DFT (PBEsol) run on Ru8La3B6 (space group Fmmm, No. 69), relaxed using the r2SCAN functional, a the shortest axis and c the longest finished: specific Sharvin conductance, (001) plane = 0.383 ×10¹⁵ S/m², specific Sharvin conductance, (100) plane = 0.596 ×10¹⁵ S/m², specific Sharvin conductance, (010) plane = 0.398 ×10¹⁵ S/m², specific Sharvin conductance, (110) plane = 0.568 ×10¹⁵ S/m², specific Sharvin conductance, (101) plane = 0.587 ×10¹⁵ S/m², specific Sharvin conductance, (011) plane = 0.425 ×10¹⁵ S/m²
ωB97M-V//ωB97X-D3(BJ) run on gaseous BH2(AsH3), name: (arsine)dihydridoboron (remark: the neutral has a lower form) finished: energy of the optimised cation relative to the vertically ionised molecule = -0.24 eV
transition-state theory on rev-vdW-DF2//r2SCAN+rVV10 run on adsorbate-free Si(100) with p(2×2) dimer buckling, reaction SiH4 → SiH3* + H*, 10 Pa gas pressure, 1.18 nm² cell (remark: this method missed its lab check on sticking probabilities; a lower path may exist) finished: common logarithm of the net per-site reaction rate in s⁻¹ at 150 °C, competition from other reactions ignored = 1.9, common logarithm of the net per-site reaction rate in s⁻¹ at 250 °C, competition from other reactions ignored = 1.9, common logarithm of the net per-site reaction rate in s⁻¹ at 350 °C, competition from other reactions ignored = 1.9, common logarithm of the net per-site reaction rate in s⁻¹ at 450 °C, competition from other reactions ignored = 1.8
hybrid DFT (HSE06) run on cubic Y2O3, Pd_Y center, Wyckoff 8a site, 6-fold coordinated by O, mean neighbour distance 2.28 Å (remark: a charge may not be stable; a further charge may be stable) finished: most positive thermodynamically stable charge state = 1 e
r2SCAN-D4//ωB97X-D3(BJ) run on appearance of Br⁺ from gaseous SOBr2 under electron impact (co-products: SOBr + 2 e⁻) (remark: not checked against measurements) finished: thermodynamic threshold energy at 0 K = 13.54 eV
LDA on r2SCAN+rVV10 geometries run on short-circuited thin-film capacitor of (001)-oriented P4mm BaTiO3 contacted by the RuO2 planes of two SrRuO3(001) electrodes, 17 cation planes thick, ending in BaO, cubic perovskite SrRuO3 strained to fit the film, abrupt single-domain model, with Pb in place of all the outermost cations at its top interface (remark: not checked against measurements; sensitive to spin; a band edge may be pinned at the Fermi level; a band edge is near the Fermi level in r2SCAN+rVV10, so carriers may spill into the film; such voltages were far off in lab checks, mostly with the wrong sign) finished: built-in potential V_bi (n-type Schottky barrier at the top electrode minus that at the bottom, at D = 0) = -0.06 V
LAK on r2SCAN geometries run on low-density a-InGaZnO4 (ρ = 5.24 g/cm³), O atom (bonded to 1 In, 1 Ga and 2 Zn at 1.98 to 2.27 Å), quenched structure 1, no defects (remark: such values missed their lab check; a learned potential made the glass) finished: ¹⁷O quadrupole coupling constant (C_Q) = -4.07 MHz
r2SCAN+rVV10 run on a vacancy of O at the head-to-tail 90° domain wall on (101) in tetragonal PbTiO3, charge +2, defect at (0.5, 0, 0.5) of the non-polar parent's cell, one defect per 89 Å² of wall (remark: not checked against measurements; the periodic cell distorts the wall's potential step; uncorrected for its images' field, which can attract the wall; a lower bound) finished: overall DW propagation barrier across the defect site (easier direction) = 0.280 eV, maximum cumulative energy rise as the domain wall passes the defect, harder direction = 0.388 eV
B2GP-PLYP-D3(BJ)//ωB97X-D3(BJ) run on gaseous FeCp(NH2), name: amido(cyclopentadienyl)iron (remark: not checked against measurements; spin-contaminated; an electronic state is unsure) finished: vertical electron affinity = -0.17 eV, EA_adiab = -0.01 eV, vertical detachment energy of the anion = 0.10 eV
rev-vdW-DF2 run on the reaction CH2CCHC(CH2)OH* → CH2CCHC(CH2)O* + H* on Mo(111) (remark: this method missed its lab check) finished: energy barrier for the surface reaction from the adsorbed initial state = 0.16 eV, E_TS relative to the gas-phase reactant = -3.77 eV
transition-state theory on HSE06-D3(BJ)//r2SCAN+rVV10 run on OH-terminated amorphous SiO2 (4.1 OH nm⁻²), reaction O-[C8H11O2Si]* + MoCl5 → O-MoCl4* + [C8H11O2Si]Cl at a full inhibitor layer of trimethoxy(phenyl)silane (bound by SiPh(OMe)3 + H* → SiC8H11O2* + CH4O; 2.1 per nm²), 10 Pa gas pressure, 1.45 nm² cell (remark: not checked against measurements; an unconfirmed saddle; one patch of a glass that a learned potential made; the slab has a lower form; with estimated vibrations) finished: common logarithm of the net per-site reaction rate in s⁻¹ at 250 °C, competition from other reactions ignored = -16.2, common logarithm of the net per-site reaction rate in s⁻¹ at 400 °C, competition from other reactions ignored = -12.8, common logarithm of the net per-site reaction rate in s⁻¹ at 550 °C, competition from other reactions ignored = -10.6
HSE06 on r2SCAN geometries run on non-crystalline In–Ga–Zn oxide with [In]:[Ga]:[Zn] = 2:1:2, O atom (bonded to 1 In and 2 Zn; to 1 In and 3 Zn without the defect; 2.87 Å from the defect) at interstitial H (charge -1; as H on metal; nearest metals Zn at 1.6 Å, In at 2.1 Å, Zn at 2.5 Å, Ga at 2.5 Å and Zn at 3.2 Å) (remark: such values missed their lab check; a learned potential made the glass; usually not the lowest form at this charge; includes a lasting rearrangement of the glass; the sign means little, as η is near 1) finished: ¹⁷O quadrupole coupling constant (C_Q) = -3.00 MHz